Simulation summary

We ran r2SCAN+rVV10 on S_O (site 1 of 2) in Ca5VO6 in #12 (1/24 substitution) (remark: not the ground state; doubtful: it includes the strain energy of another functional's geometry) and found that its substitution energy is 3.3 eV.
We ran HSEsol on N substituting for O (site 2 of 2) in a sheet of MoO2Cl2 (1 in 8) and found that its calculated widest gap in the density of states around E_F is 2.030 eV, its calculated energy of the lowest unoccupied state relative to the highest occupied state is 1.364 eV, its M_tot per cell is 1 μ_B and its largest atomic spin magnetic moment is 0.410 μ_B.
We ran hybrid DFT (HSE06) on FrNa2AsS4(100) surface in #121 (film 7.2 angstroms in thickness) and found that its calculated minimum vertical band gap is 3.413 eV.
When Pd5Au2Cu in I4/mmm is calculated with DFT (r2SCAN), the unit-cell parameter a is 5.509 Å and the lattice parameter c is 8.008 Å.
We ran MACE-MPA-0 (machine-learned potential) on YSc4N5 in #12 (remark: without LO-TO splitting) and found that its highest optical phonon frequency at Γ is 613 cm-1.
We ran DFT (r2SCAN) on Y_i^× in CaYPd6 in #187 (simulation box of 24 atoms) and found that its largest atomic shift in the host crystal is 2.603 Å.
We ran HISS on a (100) thin film of SrO2 (roughly 10 angstroms thick) and found that its calculated energy gap is 4.8 eV.
We ran r2SCAN+D3(BJ)-ATM on Y substituting for Sr in SrSiO3 in Pm-3m (1 in 8) (remark: doubtful) and found that its M_tot per cell is 0.407 μ_B and its largest atomic spin magnetic moment is 0.025 μ_B.
We ran DFT (LDA) on GeTe2(110) surface in #122 (film 16.4 angstroms in thickness) and found that its specific surface energy is 0.5 J m-2.
When Y_Sr in SrPtPd2As in #12 (1/6 substitution) is calculated with DFT-PBEsol, the density of states within about 0.4 eV of the Fermi energy is 0.456 states/eV per atom.
When LuNi(010) surface in #62 (film 6.0 angstroms in thickness) is calculated with r2SCAN+rVV10, the work function φ is 3.8 eV.
When a neutral P interstitial in InB4P5 in Cm (30-atom cell, from the pure elements) is calculated with PET-OMat-S (machine-learned potential), the E_form is 3.5 eV.